First-principles data

transition-state theory on optB88-vdW//r2SCAN+rVV10 (no better than guessing on published processes) predicts that the initial uptake of bis(tert-butylimido)bis(dimethylamido)molybdenum after the inhibitor acetylacetone (enol) (100 Pa; a layer with a one-molecule gap in each cell wherever it stays) on clean TiN(100) vs. a-SiO$_{2}$ with 4.1 OH/nm² (precursor at 10 Pa) (remark: r2SCAN+rVV10 missed its lab check on sticking probabilities; first steps on ideal surfaces, not a film's selectivity; one patch of a glass that a learned potential made; the slab has a lower form; this approach missed its lab check on selectivity; uptake on SiO2 may be too high; uptake on TiN(100) is rough) has a decades of uptake selectivity, TiN(100) over SiO$_{2}$, at 150 °C of -28.7, a decades of uptake selectivity, TiN(100) over SiO$_{2}$, at 250 °C of -25.3 and a decades of uptake selectivity, TiN(100) over SiO$_{2}$, at 350 °C of -23.0.